Task: estimate the HISS result for near-interfacial indium vacancy in the Al2O3/In0.5Ga0.5As(110) system (interface 2 (lower In0.5Ga0.5As (110) vs Al2O3), 7.0 Å into In0.5Ga0.5As, site with 4 As bonds) (remark: one site in one model; shallow levels aren't counted; the defect moves or rebonds away from this site).
Answer: thermodynamically stable charge state for EF at the In0.5Ga0.5As valence band maximum 3 e and stable charge q at the In0.5Ga0.5As conduction-band edge Fermi level position -3 e